Simulation summary

Q: What does DFT (r2SCAN) give for the Mn$_{\mathrm{i}}$ defect in hexagonal lanthanum(III) oxide (remark: this charge state isn't settled)?
A: The QTAIM charge of the Mn atom with the defect in the -4 charge state is -0.36 e and the QTAIM charge of the Mn atom with the defect in the -5 charge state is -0.57 e.